Simulation summary

crystal  system  theory  remark  result
free-standing (100) slab of polar orthorhombic (Pca21) HfO₂ with 4 cation layers  bulk P ∥ c, clean slab  HSE06 on r2SCAN+rVV10 geometries  not checked against measurements; the k-mesh can miss a band edge  electron affinity from the bulk CBM, averaged over both surfaces 2.54 eV
anatase TiO₂ (101) (bulk I41/amd, free-standing slab, 4 cation layers)  +2% in-plane biaxial strain, unpassivated  one-shot HSE06 on r2SCAN+rVV10 orbitals and geometries  not checked against measurements; one-shot gaps come out too wide in this compound; the k-mesh can miss a band edge  electron affinity from the bulk CBM, averaged over both surfaces 4.42 eV
freestanding ZrO₂ membrane with (100) faces and 6 cation layers, derived from the centrosymmetric Pbcn polymorph  indices for (a, b, c) = (5.0, 5.6, 5.2) Å, 2 H₂O(ads) per 29 Å² on each side  r2SCAN+rVV10  not checked against measurements; the Pbcn crystal isn't quite a minimum; sensitive to the arrangement of H; the k-mesh can miss a band edge  electron affinity from the bulk CBM, averaged over both surfaces 1.15 eV
free-standing (011) slab of polar orthorhombic (Pca21) Hf₀.₅Zr₀.₅O₂ with 8 cation layers  1×2 slab, polar along c, layer-by-layer Hf/Zr ordering, each 75 Å² cell carrying 1 added F⁻ on its positive face and 1 F in place of O on its negative face  r2SCAN+rVV10  not checked against measurements; the k-mesh can miss a band edge  EA (bulk band edge, positive polar face) 2.71 eV; E_vac − E_CBM(bulk) at the negative polar face 2.92 eV
freestanding (10-10)-oriented film of wurtzite ZnO (P63mc, 3 cation layers thick)  nothing adsorbed on either face  HSE06 on r2SCAN+rVV10 geometries  not checked against measurements; the k-mesh can miss a band edge  electron affinity from the bulk CBM, averaged over both surfaces 4.67 eV